DFT results

Crystal & Symmetry & System & Theory & Result \\
\hline
1T-titanium diselenide & - & pressurized to 4.5 GPa & LDA & density of electronic states g(E) within roughly 0.2 eV on either side of the Fermi level 0.322 states/eV per atom; average Fermi velocity 4.943 10⁵ m/s \\
FeCo2NiB2 & Fmm2 & -1% isotropic strain within the (100) plane & PBEsol & density of electronic states g(E) within roughly 0.2 eV on either side of the Fermi level 0.993 states/eV per atom; spin polarization P close to the Fermi level -47.95 %; largest on-site spin moment 1.803 μ_B; E_strained − E_unstrained 2.418 meV atom⁻¹; mean in-plane stress σ∥ (positive = tensile) -4.556 GPa \\
W2MoGe3Si3 & I4mm & - & PBEsol & density of electronic states g(E) within roughly 0.2 eV on either side of the Fermi level 0.176 states/eV per atom \\
AuSe (gold monoselenide) & P63mc & - & LDA & density of electronic states g(E) within roughly 0.2 eV on either side of the Fermi level 0.709 states/eV per atom \\
C54 titanium disilicide & - & pressurized to 12 GPa & r2SCAN & density of electronic states g(E) within roughly 0.2 eV on either side of the Fermi level 0.323 states/eV per atom \\
SrZrCu4Si4 & P4mm & - & LDA & density of electronic states g(E) within roughly 0.2 eV on either side of the Fermi level 0.294 states/eV per atom \\
Fe3Co3Mn2 & Pmmm & same cell size and shape as Fe3Co3Pt2 & optB88-vdW & density of electronic states g(E) within roughly 0.2 eV on either side of the Fermi level 1.538 states/eV per atom; spin polarization P close to the Fermi level -14.90 %; largest on-site spin moment 2.824 μ_B \\
TaWCSi & R3m & - & TPSS & density of electronic states g(E) within roughly 0.2 eV on either side of the Fermi level 0.710 states/eV per atom \\
HfSTe & - & atomically thin sheet, isotropic in-plane strain of -0.5% & WC & density of electronic states g(E) within roughly 0.2 eV on either side of the Fermi level 0.216 states/eV per atom \\
Hf4CN3 & Pm-3m & -1% biaxial strain in the (001) plane & PBEsol & density of electronic states g(E) within roughly 0.2 eV on either side of the Fermi level 0.264 states/eV per atom; E_strained − E_unstrained 5.538 meV atom⁻¹; mean in-plane stress σ∥ (positive = tensile) -7.318 GPa \\
ordered W0.5Mo0.5 & Cmmm & -3% isotropic strain within the (001) plane & PBEsol & density of electronic states g(E) within roughly 0.2 eV on either side of the Fermi level 0.539 states/eV per atom; average Fermi velocity 7.993 10⁵ m/s; E_strained − E_unstrained 50.19 meV atom⁻¹; mean in-plane stress σ∥ (positive = tensile) -18.55 GPa \\
ZrTi2TaVN5 & Imm2 & - & r2SCAN & density of electronic states g(E) within roughly 0.2 eV on either side of the Fermi level 0.448 states/eV per atom; spin polarization P close to the Fermi level 14.76 %; largest on-site spin moment 1.783 μ_B \\